First-principles data

Rb3AuI2 [Immm, No. 71] by DFT (LDA) -> effective mass of electrons 0.66 m0
YIn2ScO6 [P1, No. 1] by vdW-DF3-opt1 -> effective mass of electrons 0.35 m0